DFT results

According to r2SCAN, RuMoN2 in R-3m, no. 166 has a density of states within about 0.2 eV of the Fermi level of 0.728 states/eV per atom and a mean Fermi velocity of 4.483 10⁵ m/s.
At the PBE level, a sheet of HgBiSeS2 shows an ionization potential of 5.02 eV.
At the WC level, baddeleyite (ZrO2) (remark: doubtful: it includes the strain energy of another functional's geometry) shows an energy relative to the fluorite structure of -46.15 meV/atom.
At the LDA level, InGaAlN3 in Cm shows a volume of 12.0 Å³/atom.